At the transition-state theory on r2SCAN+rVV10 level, acetone adsorbed on methyl-terminated amorphous SiO2 with residual OH (2.8 Si-CH3 and 1.4 OH per nm²), a model of SiOCH (1.45 nm² surface unit cell) (remark: not checked against measurements; one patch of a glass that a learned potential made; the slab may have a lower form) shows an Arrhenius desorption activation energy of the intact molecule at 250 °C of 0.72 eV, a log10(A_des / s⁻¹) for molecular desorption at 250 °C of 16.8, a log10 of the first-order rate constant for molecular desorption in s⁻¹ at 150 °C of 8.2, a log10 of the first-order rate constant for molecular desorption in s⁻¹ at 250 °C of 9.9, a log10 of the first-order rate constant for molecular desorption in s⁻¹ at 350 °C of 11.0 and a log10 of the first-order rate constant for molecular desorption in s⁻¹ at 450 °C of 11.7.
According to r2SCAN-D4//ωB97X-D3(BJ), the homogeneous gas reaction in which Co(CO)3 oxidatively adds SiH2Cl2 to afford Co(SiH2Cl)Cl(CO)3 (remark: the same calculation in ωB97M-V missed its lab check on activation energies) has a H(TS) − H(separated reactants) at 298 K on the doublet (S = 1/2) surface of -13.4 kJ mol⁻¹.